Within r2SCAN meta-GGA, tetragonal SiO2(001) surface (#136) (rutile-type structure, 16.0 Å slab, with a stepped cut in a cell of 5.92 × 5.92 Å) (remark: may depend on the slab's thickness; may be a surface state) is found to have an energy to raise an electron from the highest filled state to the vacuum level of 7.01 eV.

Within r2SCAN meta-GGA, cubic BAs(110) surface (#216) (slab thickness 18.6 Å, 1×1 surface unit cell, geometry optimized, interplanar distance at the cut 1.69 Å, mixed B/As termination on both faces) (remark: may be a surface state) is found to have an energy to raise an electron from the highest filled state to the vacuum level of 5.24 eV.